First-principles data

[B3LYP-D4/C-PCM with 12 explicit outer waters] [Cr(C6H4O2)(H2O)4]⁺ cation in water, octahedral, quartet, ligand bound by 2 phenolic O; ligand, in any protonation state: catecholate: mean bond length from Cr to the ligand's phenolic O = 1.951 Å, mean bond length from Cr to water = 2.026 Å, number of hydrogen bonds donated to the outer waters = 8, number of hydrogen bonds accepted from the outer waters = 5